Computed values

clean (110) surface of W, reaction HfCl4 → HfCl3* + Cl* (dissociative adsorption), periodic surface cell, 1.13 nm² by r²SCAN+rVV10 (remark: not checked against measurements) => adsorption energy before reaction (negative if bound) -3.09 eV, reaction energy (from the separated reactants to the product) -3.03 eV, reaction energy (from the separated reactants to the product, at the best site found) -3.20 eV
amorphous InGaZnO4 quenched at 3 K/ps, O atom (neighbours Zn at 1.96 Å (which has 4 O), In at 2.04 Å (6 O), In at 2.09 Å (6 O); 2.54 Å from the defect) at interstitial H (charge -1; as H on metal; nearest metals Ga at 1.7 Å, Zn at 1.8 Å, Ga at 2.5 Å, In at 2.9 Å and In at 3.2 Å) by r²SCAN ΔSCF (remark: not checked against measurements; a learned potential made the glass; usually not the lowest form at this charge; without the cell's charged background, about 0.2 eV higher per unit of positive charge) => core-level O 1s binding-energy shift (relative to its element's mean in the defect-free film) -1.11 eV
4H-carborundum, Cl substitutional on C, 4H polytype, C(h) site, q = +3, no phonon-carrier scattering, defect concentration 1×10²⁰ cm⁻³, directionally averaged by r²SCAN + T-matrix and Boltzmann transport (remark: this method missed its lab check on dopants that give free carriers; the defect's scattering is probably a little low) => lattice thermal conductivity at 300 K (with only the defect's force-constant change) 263 W/(m K)
fluorine-passivated Ge(100)-2×1 surface with one fluorine atom on each dimer atom, etch step (*Ge)GeF3 + HF(g) → *GeH + GeF4(g) (HF breaking the last Ge-Ge back bond; once the site has reacted with 2 F2), supercell cross-section 1.28 nm² by r²SCAN+rVV10 => zero-point correction to the activation barrier (from the adsorbed state) -0.13 eV, zero-point correction to the transition-state energy (relative to the separated reactants) -0.06 eV, zero-point correction to the adsorption energy before reaction 0.07 eV
an O vacancy with added 2 F near the interface of amorphous HfO2 on amorphous InGa3Zn2O8, 2.5 Å into the amorphous InGa3Zn2O8 from interface 1 by DFT-HSE06 (remark: one site in one model; includes a wider rearrangement of the stack; a lower structure may be missing; not checked against measurements) => binding energy (positive if bound) relative to 2 free F atoms (Fermi level at the VBM of amorphous InGa3Zn2O8) 2.99 eV, binding energy (positive if bound) relative to 2 free F atoms (Fermi level at mid-gap of amorphous InGa3Zn2O8) 5.85 eV
Mo(110), with half a layer of O in threefold hollows (2×1), Al atom (bonded to O and 2 C, and to O of the surface) of intact adsorbed AlMe2(OiPr), coverage 0.89 per nm² by PBEsol ΔSCF on r²SCAN+rVV10 geometries (remark: not checked against measurements; at best metastable, as a reacted form is lower) => core-level Al 2p3/2 binding-energy shift (relative to Al bonded to O and 2 C in gaseous AlMe2(OiPr), after adding the adsorbate-free surface's work function) -1.13 eV
otherwise clean Si(001)-2×1, with one Ga atom as the first atom's partner in its dimer, reaction Cl* + H* → HCl(g) (recombinative desorption) at neighbouring atoms of two dimers in one row (Si-Cl and Si-H), 2.36 nm² cell by HSE06-D3(BJ)//r²SCAN+rVV10 (remark: r2SCAN+rVV10 missed its lab check on barriers) => activation barrier 2.72 eV, reverse barrier (from the adsorbed products) 0.34 eV, overall barrier (largest rise from any state to a later one, desorption included) 2.83 eV
layered hexagonal GaN alloyed with Sc (37.5% of the cation sublattice), flat layers imposed, fully relaxed, single Ga30Sc18N48 SQS by HSE06 on r²SCAN+rVV10 geometries (remark: this method missed its lab check) => calculated band gap (counting any defect levels) 2.83 eV
gaseous C2F5CN, name: pentafluoropropionitrile by r²SCAN-D4//ωB97X-D3(BJ) (remark: not checked against measurements; DFT may falsely share the charge between the ion's pieces) => adiabatic ionization energy (the cation is much stretched) 11.76 eV
a-TiO2 with 4.1 OH groups per nm² after chemisorption of Ru(PhEt)(Et-chd) at a surface O-H site to form O-Ru(PhEt)(Et-chd·H)*, reaction Ru(PhEt)(Et-chd·H)* + H2 → RuH(PhEt)(Et-chd·H)* + H* (with that H on an atom that held the fragment), 10 Pa gas pressure, 1.46 nm² cell by transition-state theory on r²SCAN+rVV10 (remark: not checked against measurements; a lower path may exist; one patch of a glass that a learned potential made; the precursor's own reaction is doubtful; with estimated vibrations) => log10 of the prefactor of the reaction from the adsorbed state in s⁻¹ (250 °C) 11.6, log10 of the rate constant of the reaction from the adsorbed state in s⁻¹ (250 °C) -0.2
one Sn atom on free-standing graphene with a divacancy whose 4 rim atoms are replaced by O by rev-vdW-DF2 on r²SCAN+rVV10 geometries (remark: the same calculation in r2SCAN+rVV10 missed its lab check) => binding energy (at its deepest site, against the free atom, positive if bound) 1.18 eV, energy relative to the free atom (at the transition state for passing through) 0.70 eV, energy relative to an adatom on the pristine sheet (at its deepest site) -0.71 eV, energy relative to an adatom on the pristine sheet (at the transition state for passing through) 1.17 eV
corundum (aluminum(III) oxide), Si substitutional on Al neighboring a C substitutional on Al, q = +2, point group C3 by RPBE at r²SCAN's lattice => mean distance from C to 3 O neighbours (for the defect's C, 80-site cell, one k-point) 1.307 Å, mean distance from Si to 3 O neighbours (for the defect's Si, 80-site cell, one k-point) 1.779 Å
elementary step CH3C(CH)(O)O* + * → CH3C(O)O* + CH* on Ru(10-11) by optB88-vdW//rev-vdW-DF2 (remark: not checked against measurements) => reaction energy (each species adsorbed separately) -1.43 eV
aqueous cleavage of the Si-N bond of SiH-NH at a corner of the cage Si4(NH)6, whose other corners bear H (a cluster model of silicon nitride) by acid hydrolysis with H3O⁺, associative attack at 1 molar etchant, with 3 more water molecules included explicitly by ωB97M-V/SMD//B3LYP-D4 (remark: this method missed its lab check; rough, as its top isn't a saddle; ωB97M-V's Si-N barriers are far below those from measured etch rates) => gas-phase electronic part of the Gibbs energy barrier at 25 °C 64.9 kJ/mol, continuum solvation part of the Gibbs energy barrier at 25 °C -52.1 kJ/mol, zero-point part of the Gibbs energy barrier at 25 °C -3.7 kJ/mol, thermal enthalpy part of the Gibbs energy barrier at 25 °C 2.5 kJ/mol, entropic (-TΔS) part of the Gibbs energy barrier at 25 °C -6.1 kJ/mol
cobalt metal [P6_3/mmc, #194], (0001) cleavage through a layer of substitutional S on Co sites, S areal density 4.78 nm⁻², i.e. 1 per 4 in-plane primitive cells, uncharged cell, interlayer spacing 1.98 Å at the cut by RPBE on rescaled PBEsol geometries (remark: not checked against measurements) => relaxed work of separation (both faces together) 2.34 J/m²
amorphous In-Ga-Zn oxide (In:Ga:Zn = 2:2:1), Zn atom (bonded to 4 O; 2.84 Å from the defect) at interstitial H (charge +1; as a hydroxyl; nearest metals Ga at 2.5 Å, In at 2.7 Å, Ga at 2.8 Å, Zn at 2.8 Å and In at 2.9 Å) by LAK on r²SCAN geometries (remark: such values missed their lab check; a learned potential made the glass) => quadrupole coupling C_Q of ⁶⁷Zn 13.8 MHz
Pca2_1 ZrO2 (100) slab in vacuum (6 cation layers), clean 1×2 slab, polar direction c, 1 V_O and 2 substitutional Al on Zr sites per 51 Å² cell, dopants in cation layer 2 (surface = 1) by LDA on r²SCAN+rVV10 geometries (remark: not checked against measurements; the doped film is only metastable) => solution energy (taking up corundum and giving off monoclinic ZrO2) 0.852 eV per Al, change on doping in the vacuum-level step (face near the dopants minus far face) -0.10 eV
gaseous TaCl2(OMe), name: dichloro(methoxo)tantalum by ωB97M-V//ωB97X-D3(BJ) (remark: spin-contaminated) => change in the cation's energy on relaxing from the neutral's geometry -0.13 eV, change in the anion's energy on relaxing from the neutral's geometry -0.21 eV
hafnium zirconate [Pc, #7], O self-interstitial neighboring the O self-interstitial, polar orthorhombic phase, Hf and Zr in alternate (001) planes, charge +1, spin 1/2, about C1 symmetry, nucleus: O with 1 O at 1.32 Å, 2 Hf at 2.15 to 2.20 Å and 1 Zr at 2.82 Å, part of the defect, 1.32 Å from the atom with the most spin by DFT-HSE06 (remark: this charge is never the stable one) => isotropic ¹⁷O hyperfine coupling a -30.9 MHz, axial ¹⁷O hyperfine coupling b (A∥ = a + 2b) -60.2 MHz, quadrupole coupling eQVzz/h of ¹⁷O -14.9 MHz, field-gradient asymmetry η 0.54, net spin on the atom (in its Voronoi cell) 0.326 electrons, net s spin on the atom (in its PAW sphere) 0.006 electrons
SiCl4 adsorbed on bare Si0.5Ge0.5(100), with buckled dimers (p(2×2)), coverage 0.82 per nm², intact by r²SCAN+rVV10 (remark: one random arrangement of the alloy; at best metastable, as a reacted form is lower in r2SCAN+rVV10) => net Bader charge on the adsorbate -0.04 e, vacuum level shift on adsorption -0.21 eV
amorphous HfO2 with 6.7 OH per nm², O atom (bonded to H and C, and to Hf of the surface) of intact adsorbed iPrOH, coverage 0.84 per nm² by r²SCAN ΔSCF on r²SCAN+rVV10 geometries (remark: its lab check passed, but had no case like this; one small patch, and a learned potential made the glass) => core-level O 1s binding energy (from the vacuum level of the adsorbate-free surface, calibrated to one measured line) 537.83 eV, core-level O 1s binding-energy shift (relative to the substrate's own line) 3.48 eV, initial-state part of the O 1s shift (relative to the substrate's own line) 2.13 eV, final-state (screening) part of the O 1s shift (relative to the substrate's own line) 1.35 eV
solution-phase reaction CH3C(O)OOH + SiH2F(GeH3) → CH3COOH + SiHF(OH)(GeH3) (solvent: water), un-ionized molecules at 1 M in pure water, without explicit solvation by ωB97M-V/SMD//B3LYP-D4 (remark: checked against only a few measurements) => Gibbs energy of reaction at 25 °C -443.1 kJ/mol, electronic energy of reaction -451.9 kJ/mol
single Cu adatom at a B-type step on Cu(111) with 50% Ta in the edge row, at every other site by transition-state theory on r²SCAN+rVV10 (remark: this method missed its lab check on barriers; the adatom is metastable, as it's lower once it enters or rearranges the surface; the added element's arrangement is assumed; the prefactor is assumed, and may be tenfold off) => rate per path of descending the step by exchange (25 °C) 2.5e+10 s⁻¹, rate per path of descending the step by exchange (100 °C) 6e+10 s⁻¹
aqueous Si-Ge scission with HF2⁻ as the etching species (SiH2(OH)-GeH3 cluster for SiGe), associative attack at 1 molar etchant, with 3 more water molecules included explicitly by r²SCAN-D4/SMD//B3LYP-D4 (remark: this method missed its lab check) => Gibbs energy of the product complex relative to the separated reactants (25 °C) -86.7 kJ/mol